BaCaMgTeO6 (space group F-43m) was studied in DFT (PBE), where its average electron effective mass equals 0.35 m_0.
CdZn4S5 (space group R3m) was studied in DFT (PBEsol), where its average electron effective mass equals 0.16 m_0.
orthorhombic SnO (space group Pmn2₁, orthorhombic) (biaxially strained by -3% in the (010) plane, cell otherwise fixed) was studied in rVV10, where its average electron effective mass equals 0.30 m_0.
Within rVV10, Ba2BiTaO6 (space group Pmm2) is found to have an average electron effective mass of 1.14 m_0.
Within DFT (PBEsol), tetragonal ordered PbHf₀.₅Ti₀.₅O₃ (space group I4mm, tetragonal) (ε_biax = -2% in the (100) plane) is found to have an average electron effective mass of 0.40 m_0.
orthorhombic ordered Ga₀.₅Al₀.₅N (space group Pmn2₁, orthorhombic) (ε_biax = -3% in the (100) plane) was studied in DFT (PBEsol), where its average electron effective mass equals 0.27 m_0.
Within DFT (r2SCAN), monoclinic Ba₂LaTaO₆ (space group C2/m, monoclinic) (remark: doubtful) is found to have an average electron effective mass of 0.75 m_0.
hexagonal ordered Ge₁.₅Si₁.₅N₄ (space group P6̄, hexagonal) (ε_biax = +3% in the (0001) plane) was studied in GLLB-SC, where its average electron effective mass equals 0.34 m_0.
Within PBE+D3(BJ), monoclinic Ga₄Al₂P₃As₃ (space group Cm, monoclinic) is found to have an average electron effective mass of 0.10 m_0.
rhombohedral ScB₄N₅ (space group R3m, rhombohedral) was studied in DFT (r2SCAN), where its average electron effective mass equals 2.76 m_0.
GeSiO4 (space group Cmmm) was studied in DFT (PBEsol), where its average electron effective mass equals 0.34 m_0.
Within rev-vdW-DF2, WMo3O12 (space group Pm) (+3.6% shear strain between [100] and [001]) is found to have an average electron effective mass of 0.88 m_0.